* Si(100)-(2×1) surface with two H per dimer (one on each atom) versus an amorphous SiO2 surface with 4.1 OH sites per nm², initial uptake of MoCl5 after the inhibitor (dimethylamino)trimethylsilane (100 Pa; a layer with a one-molecule gap in each cell wherever it stays), precursor pressure of 10 Pa: transition-state theory on rev-vdW-DF2//r²SCAN+rVV10 (no better than guessing on published processes) (remark: this method missed its lab check on sticking probabilities; first steps on ideal surfaces, not a film's selectivity; one patch of a glass that a learned potential made; the slab has a lower form; this approach missed its lab check on selectivity) log10 of the uptake rate on H-terminated Si over that on SiO2 (250 °C) 3.6